First-principles data

Task: estimate the r2SCAN+rVV10 result for a surface N atom (bonded to 5 Ti, and to Al of the adsorbate; 0.2 Å above the adsorbate-free surface's top heavy atom) beside intact adsorbed AlCl3 on bare (100) face of TiN (at a coverage of 0.86/nm²).
Answer: shortest N-Ti bond distance 2.22 Å, maximum bond distance r_max(N–Ti) 2.25 Å and interatomic distance of the N-Al bond (substrate to adsorbate) 1.86 Å